{"compound": "MoTeS₄", "space_group": "P2/m, monoclinic", "method": "DFT (r2SCAN)", "density of states within about 0.4 eV of the Fermi level [states/eV per atom]": 0.200, "spin polarisation near the Fermi level [%]": 95.56, "largest spin moment on one atom [μB]": 1.868}
{"compound": "AgNiZn₂", "space_group": "P4/mmm, tetragonal", "method": "SOGGA", "lowest optical phonon at the zone centre (negative if imaginary) [cm⁻¹]": 121.7}
{"compound": "In₂SeS₅", "space_group": "P1, triclinic", "method": "r²SCAN+D3(BJ)", "formation energy [eV/atom]": -0.44}
{"compound": "Sc₂TeS", "space_group": "P6₃/mmc, hexagonal", "system": "-1.2% (0001) biaxial strain", "method": "MACE-MPA-0 (machine-learned potential)", "volume [Å³/atom]": 20.9}